Calculated properties

- Y3Rh9Sn3B2 (#189): r2SCAN meta-GGA elastic constant (C11) 285 GPa, elastic constant (C12) 113 GPa, elastic constant (C13) 140 GPa, elastic constant (C33) 247 GPa, elastic constant (C44) 81.3 GPa
- Ba2PtSn (#11): r2SCAN meta-GGA (remark: elastically unstable) elastic constant (C46) 6.8 GPa
- Sr3Ag4In4 (Immm): r2SCAN meta-GGA elastic constant (C11) 77.6 GPa, elastic constant (C12) 42.2 GPa, elastic constant (C13) 22.7 GPa, elastic constant (C22) 72.7 GPa, elastic constant (C23) 32.3 GPa, elastic constant (C33) 85.0 GPa
- Zr5Mn4Zn (#123): r2SCAN meta-GGA elastic constant (C11) 164 GPa, elastic constant (C12) 34.8 GPa, elastic constant (C13) 71.0 GPa, elastic constant (C33) 120 GPa, elastic constant (C44) 69.7 GPa, elastic constant (C66) 38.5 GPa
- double perovskite Sr2NiTeO6 (#12): r2SCAN+U elastic constant (C44) 19.8 GPa, elastic constant (C55) 71.3 GPa, elastic constant (C66) 28.3 GPa, elastic constant (C15) -9.8 GPa, elastic constant (C25) 2.9 GPa, elastic constant (C35) -2.8 GPa
- Tutton salt Rb2Co(SeO4)2·6H2O: r2SCAN+U elastic constant (C46) 0.2 GPa
- NaFeNbSe3 (#11): r2SCAN meta-GGA elastic constant (C44) 39.3 GPa, elastic constant (C55) 24.4 GPa, elastic constant (C66) 26.9 GPa, elastic constant (C15) -0.2 GPa, elastic constant (C25) 3.0 GPa, elastic constant (C35) 21.5 GPa
- YFeSi2 (#11): r2SCAN meta-GGA elastic constant (C44) 82.5 GPa, elastic constant (C55) 66.0 GPa, elastic constant (C66) 82.0 GPa, elastic constant (C15) -7.1 GPa, elastic constant (C25) 21.0 GPa, elastic constant (C35) -20.3 GPa
- CoTi(PO4)2 (#2): r2SCAN+U elastic constant (C11) 131 GPa, elastic constant (C12) 6.7 GPa, elastic constant (C13) 51.8 GPa, elastic constant (C22) 139 GPa, elastic constant (C23) 6.4 GPa, elastic constant (C33) 149 GPa
- SmPdGa (#62): r2SCAN meta-GGA elastic constant (C44) 38.4 GPa, elastic constant (C55) 10.5 GPa, elastic constant (C66) 17.8 GPa
- AlTa6C3S6 (#12): r2SCAN meta-GGA elastic constant (C11) 289 GPa, elastic constant (C12) 71.0 GPa, elastic constant (C13) 74.2 GPa, elastic constant (C22) 287 GPa, elastic constant (C23) 73.7 GPa, elastic constant (C33) 190 GPa
- In2O(AsO4) (#2): r2SCAN meta-GGA elastic constant (C24) 11.3 GPa, elastic constant (C25) -1.0 GPa, elastic constant (C26) 1.7 GPa, elastic constant (C34) 15.6 GPa, elastic constant (C35) -3.5 GPa, elastic constant (C36) 7.0 GPa